Calculated properties

According to rev-vdW-DF2, CH3C(CH2)CH3 on B-precovered Mo(110) (23.2 B/nm²) (1.12 nm² surface supercell) has a closest C(ads)–B(surf) contact of 1.61 Å and a max. C-C bond length (adsorbate) of 1.55 Å.